HSE06 on r²SCAN geometries gives an O atom (neighbours Zn at 1.83 Å (which has 3 O), Zn at 1.87 Å (4 O), Zn at 1.90 Å (3 O); 3.05 Å from the defect) at an O vacancy (charge +1; the missing O was bonded to 1 Ga and 3 Zn; nearest metals Zn at 1.6 Å, Zn at 1.9 Å, Zn at 2.2 Å, Ga at 3.2 Å and Zn at 3.2 Å) in gallium zinc oxide (amorphous, 1 Ga per 2 Zn) (remark: not checked against measurements; a learned potential made the glass; this form is never the stable one in HSE06) a contact hyperfine parameter for O-17 of -69.4 MHz, a smallest-magnitude principal component of the oxygen-17 hyperfine interaction of -58.5 MHz, a ¹⁷O hyperfine tensor eigenvalue of second-largest magnitude of -59.1 MHz and a largest-magnitude principal value of the ¹⁷O hyperfine tensor of -90.6 MHz.

LDA on PBEsol geometries gives random substitution of aluminum by titanium in Al3Ti in I4/mmm, no. 139 (D022 structure, 3.1 per 100 lattice sites, or 4% of the Al sites) a Fermi-level DOS per atom of 0.51 states/(eV atom).

RPBE//rev-vdW-DF2 gives the reaction SiHCl* → SiCl* + H* on Mo(110) (remark: not checked against measurements) a reaction energy for separately adsorbed reactants and products of -0.46 eV.

r²SCAN+rVV10 gives antipolar orthorhombic (Pbca) HfO2 with Sc on 6.25% of the cation sites and Ta on 6.25% of the cation sites (stress-free, one quasi-random Hf28Sc2Ta2O64 cell) (remark: not checked against measurements) a relative energy with respect to the ferroelectric Pca2_1 phase of -18.2 meV per formula unit.

harmonic transition-state theory on r²SCAN+rVV10//rev-vdW-DF2 predicts that the reaction COOH* → COH* + O* on Rh(211) (remark: the same calculation in rev-vdW-DF2 missed its lab check on barriers; the slab's lower magnetic state isn't used) has a log10 k_fwd (s⁻¹) at 200 °C of -0.9, a log10 k_fwd (s⁻¹) at 300 °C of 1.5, a log10 k_fwd (s⁻¹) at 400 °C of 3.1 and a common logarithm of the rate constant of the back reaction in s⁻¹ per site, at 300 °C and unit coverages of 0.8.

PBE0-D3(BJ)//ωB97X-D3(BJ) gives the gas-phase dissociative ionization e⁻ + ZrCpMe2 → ZrMe2 + Cp⁺ + 2 e⁻ (remark: not checked against measurements; a ground state's spin is unsure) a thermochemical threshold Eth(0 K) of 12.69 eV.

transition-state theory on r²SCAN+rVV10 gives (cyclopentadienyl)tris(dimethylamido)hafnium adsorbed on a full inhibitor layer of trimethoxy(propyl)silane (bound by Si(nPr)(OMe)3 + H* → SiC5H13O2* + CH4O; 2.8 per nm²), less one molecule per cell, on a-SiO2 (4.1 OH/nm²) (1.45 nm² cell, gas at 10 Pa) (remark: not checked against measurements; one patch of a glass that a learned potential made; the adsorbed precursor has a lower state, perhaps behind a barrier; the slab has a lower form; with estimated vibrations) a common logarithm of the fraction of sites occupied by the intact molecule at equilibrium at 250 °C, disregarding reactions of -7.2.

scalar-relativistic Hartree-Fock gives an isolated pair of neutral C and N atoms (lowest electronic state found, head-on collision, by centre-of-mass energy) (remark: not checked against measurements) a r_min(E = 1000 eV) of 0.2048 Å and a r_min(E = 3000 eV) of 0.1088 Å.

ωB97X-D3(BJ) predicts that an intermediate of the gas-phase oxidative addition Ru(dmbd)(CO)2 + HCl → RuH(dmbd)Cl(CO)2 (singlet, with both the old and the new bonds; dmbd: 2,3-dimethylbutadiene) has a Cl-H bond length (bond that breaks during the reaction) of 1.35 Å, a bond order (Mayer) of the Cl–H bond broken on going from reactants to products of 0.77, a r_Ru–Cl (bond formed during the reaction) of 2.67 Å, a Ru-Cl MBO (bond formed on reaction) of 0.35, a r_Ru–H (bond formed during the reaction) of 1.98 Å and a Ru-H MBO (bond formed on reaction) of 0.17.

DD-RSH-CAM gives interstitial Ni in ferroelectric LiTaO3 in R3c (remark: a lower state may be missing; this method missed its lab check on levels) a ZPL (e⁻ capture at q = +3) of 5.07 eV, a Franck-Condon shift dFC for capture of an electron by a center of charge +3 of 1.15 eV, an average phonon energy for electron capture in charge state +3 of 75 meV, a lower-bound estimate of the Huang–Rhys parameter S for electron trapping in charge state +3 of 15.3, a classical electron capture barrier for charge state +3 of 3.36 eV and a PL band maximum ħω_max for radiative capture of a CBM electron in charge state +3 of 3.93 eV.

transition-state theory on PBEsol with r²SCAN+rVV10's prefactor predicts that one adsorbed Rh atom on an Cu(100) substrate (remark: the same calculation in r2SCAN+rVV10 missed its lab check on barriers; the prefactor is assumed, and may be tenfold off) has a rate constant kex(25 °C) per path for exchange with a surface atom of 0.25 s⁻¹, a rate constant kex(100 °C) per path for exchange with a surface atom of 110 s⁻¹, a rate constant kex(250 °C) per path for exchange with a surface atom of 120000 s⁻¹ and a rate constant kex(400 °C) per path for exchange with a surface atom of 5.7e+06 s⁻¹.

HSE gives a W-for-Al substitution in ordered Sc0.125Al0.875N in Cm, no. 8 (an ordered alloy, on the 2a site with 4 N neighbours at a mean 1.91 Å, with the pure elements as reservoirs) (remark: a hybrid suits this metal reservoir poorly; not checked against measurements) a formation energy E_f of the defect with charge -1 for a Fermi level at the top of the valence band of 10.11 eV and a formation energy E_f of the defect with charge -2 for a Fermi level at the top of the valence band of 14.97 eV.

r²SCAN+rVV10 predicts that B2H6 on fluorinated monoclinic HfO2(001) with F_br at 7.6 nm⁻² (coverage 0.95 per nm², intact) (remark: one of several forms of this termination; the surface is metastable, as it has a lower form; at best metastable, as a reacted form is lower in r2SCAN+rVV10) has a surface deformation energy of 0.05 eV, an adsorbate deformation energy of 0.03 eV, an interaction energy of the deformed adsorbate and surface of -0.63 eV and an Ec^nl contribution to E_ads of -0.22 eV.

ωB97M-V//ωB97X-D3(BJ) gives gaseous AlMe(O2CH) (name: (formato)(methyl)aluminium) an Al 3p character of the vertically ionized orbital of 39 %, an Al 3s character of the vertically ionized orbital of 33 %, a C 2p character of the vertically ionized orbital of 12 %, an O 2p character of the vertically ionized orbital of 4 %, a fraction of the vertically ionized orbital outside the occupied free-atom shells of 7 % and a r_rms of the orbital vacated on vertical ionisation of 1.8 Å.

HSE06 (partly with r²SCAN force constants) + T-matrix and Boltzmann transport predicts that W on Zn's site in ZnInGaO4 in R3m (ordered model, charge +4, no free-carrier scattering, averaged over directions) (remark: the same calculation in r2SCAN missed its lab check on dopants that give free carriers; the defect's scattering is probably a little low; the real, disordered material conducts heat much less well) has a n_defect for a 10% reduction in κL at room temperature of 9.9e+18 cm^-3 and a n_defect for a 50% reduction in κL at room temperature of 2e+20 cm^-3.

LDA on r²SCAN+rVV10 geometries gives a vacuum-separated ZrO2 (010) slab containing 2 cation planes and constructed from the non-centrosymmetric orthorhombic structure (space group Pca2_1) (polar axis c, with 2 H2O taken up on each face per 27 Å² cell) (remark: not checked against measurements) an excess energy over the bulk monoclinic (P21/c) polymorph and free H2O molecules at 0 K of -307.4 meV per cation and a parent-crystal ΔE vs. bulk monoclinic (P21/c) of 40.1 meV per cation.

HSE06 on r²SCAN geometries predicts that an O atom (bonded to 4 Zn; to 3 Zn without the defect; 3.91 Å from the defect) at an O vacancy holding one H (charge -1; as H on metal; the missing O was bonded to 4 Zn; nearest metals Zn at 1.1 Å, Zn at 1.6 Å, Zn at 2.2 Å, Zn at 3.2 Å and Zn at 3.3 Å) in amorphous phase of In-Ga-Zn-O with 1:1:4 cation stoichiometry (remark: such values missed their lab check; a learned potential made the glass; metals trap two of the electrons, and in HSE06 such forms are almost never as stable as charge +1; includes a lasting rearrangement of the glass) has a ¹⁷O quadrupole coupling C_Q (eQV_zz/h) of 1.39 MHz.

ωB97M-V//ωB97X-D3(BJ) gives the gas-phase ion-pair formation e⁻ + SO2Cl2 → SO2Cl⁺ + Cl⁻ + e⁻ (remark: not checked against measurements) a thermochemical threshold Eth(0 K) of 8.88 eV.

r²SCAN with HSE06 band edges gives Ge on Cu's site in Cu2O in Pn-3m (with the pure elements as reservoirs) (remark: not checked against measurements) a ΔHf (EF = E_VBM + Eg/2) of 0.83 eV and an energetically most favorable charge state, Fermi level halfway between VBM and CBM of 1 e.

r²SCAN+rVV10 predicts that the etch step F2(g) → F (on a further Si and a further Si) + F (on a further Si), with the surface's Si-Si parted (the first reaction of F2 near the Si-O back bond of (*O)2(*SiF)SiF; O inserted in two of its back bonds) on F-terminated Si(100)-(2×1) (one F per dimer atom) (1.18 nm² cell) (remark: the saddle may be that of another motion) has a transition-state shift in the cell's outward dipole moment, referenced to the surface before the step of 0.04 e Å and a q_Hirshfeld(reacting Si, TS) of 0.46 e.

r²SCAN predicts that the antipolar Pbca phase of Hf0.5Zr0.5O2 with 6.25% of the cations replaced by Al, another 6.25% by Y and 3.12% of the O atoms removed for charge compensation (stress-free, one quasi-random Hf14Zr14Al2Y2O62 cell) (remark: not checked against measurements) has a shortest axis of the pseudocubic unit cell of 5.045 Å, an intermediate pseudo-cubic cell parameter of 5.078 Å and a longest pseudocubic lattice parameter of 5.228 Å.

RPBE on rescaled rev-vdW-DF2 geometries predicts that Sb in place of one Ir atom in the top plane of the stepped Ir(211) surface (remark: the same calculation in rev-vdW-DF2 missed its lab check on pure metals) has an E_subst for Sb replacing Ir, with μ(Sb) = E(SbH3, gas) − (3/2)E(H2, gas) and μ(Ir) = E(solid Ir) per atom of -3.15 eV and an energy of segregation from the corresponding site 4.6 Å deep to this site (negative if favorable) of -3.57 eV.

LAK with a full core hole on r²SCAN geometries gives an O atom (neighbours In at 2.08 Å (which has 6 O), In at 2.12 Å (5 O), In at 2.13 Å (5 O)) in amorphous phase of In-Ga-Zn-O with 4:1:1 cation stoichiometry (defect-free, quenched sample 3, 1 eV broadening, energy scale calibrated to ZnO's measured peak) (remark: not checked against measurements; a learned potential made the glass) a X-ray absorption cross-section σ at O K-edge peak 1 of 3 of 0.94 Mb, an oxygen K-edge photoabsorption cross section at peak 2 of 3 of 0.64 Mb and a σ_abs at the 3rd of 3 O K-edge peaks of 0.40 Mb.

harmonic transition-state theory on rev-vdW-DF2 gives the reaction CH* → C* + H* on Si-terminated C49-TiSi2(021) (axes a < c < b) (remark: this method missed its lab check on barriers) a log10 k_fwd (s⁻¹) at 200 °C of -1.5, a log10 k_fwd (s⁻¹) at 300 °C of 1.1, a log10 k_fwd (s⁻¹) at 400 °C of 2.9 and a common logarithm of the rate constant of the back reaction in s⁻¹ per site, at 300 °C and unit coverages of 2.0.

binary-encounter-Bethe (BEB) theory on Hartree-Fock orbitals with an ωB97M-V threshold gives gaseous NCl3 (name: nitrogen trichloride) (remark: not checked against measurements) an electron-impact ionisation rate coefficient for Maxwellian electrons at kT = 2 eV of 1.6e-16 m³/s, an electron-impact ionisation rate coefficient for Maxwellian electrons at kT = 3 eV of 1.6e-15 m³/s, an electron-impact ionisation rate coefficient for Maxwellian electrons at kT = 5 eV of 1.2e-14 m³/s and an electron-impact ionisation rate coefficient for Maxwellian electrons at kT = 10 eV of 6.9e-14 m³/s.

r²SCAN predicts that atomically smooth, adsorbate-free Rh-terminated RhAl(100) with the CsCl structure (primitive surface cell) has a Δd12 of -14.7 %.

LDA predicts that a (100) superlattice of rutile TiO2 and SnO2 (3 and 1 cation planes in turn, stress-free, space group P2/m) (remark: not checked against measurements) has a calculated band gap of 1.86 eV.

a collision-limit estimate on CCSD(T)//PBE0-D3(BJ) predicts that the gas-phase reaction B(NMe2)2 → B(NMe2) + NMe2 (remark: not checked against measurements) has a log10 of the upper limit to the high-pressure-limit rate constant (s⁻¹) at 200 °C of -15.6, a log10 of the upper limit to the high-pressure-limit rate constant (s⁻¹) at 300 °C of -9.6 and a log10 of the upper limit to the high-pressure-limit rate constant (s⁻¹) at 400 °C of -5.4.

ωB97M-V/SMD//B3LYP-D4 with no outer waters predicts that [SnCl3]- (solvent: water) (trigonal pyramidal, singlet) has a WBO(Sn–Cl) of 0.64.

r²SCAN+rVV10 predicts that the etch step SF6(g) → 2 F (each on 1 Al) + SF4 (on 1 Ni), where the SF4 is held only through its F, with no bond from its S to the surface (SF6 breaking its S-F bond) on clean (110) surface of NiAl (0.92 nm² cell) (remark: a structure isn't fully relaxed) has a fluorine-sulfur distance in the transition-state geometry, for the bond that breaks of 1.84 Å and a ν_imag of the transition state (lower bound) of 383 cm^-1.

rev-vdW-DF2//r²SCAN+rVV10 gives the removal of one surface atom as GeBr(g) on bare buckled-dimer Ge(100), p(2×2) cell, following HBr adsorption to 0.8 × 10¹⁴ molecules cm⁻² (1.28 nm² cell) (remark: not checked against measurements; an upper bound) an energy of removal at the most favourable site found, using surface ligands where any are needed of 4.24 eV.

r²SCAN+rVV10 predicts that the reaction SiH2(g) → SiH2* (addition to dangling bonds; the Si atom bridges the two sites) at the two atoms of one dimer (bare Ge and bare Ge) on 2×1-reconstructed clean Si(001) (2.36 nm² cell) (remark: a structure isn't fully relaxed) has a zero-point vibrational energy (ZPVE) correction to the reaction energy of the product relative to the separated reactants of 0.16 eV.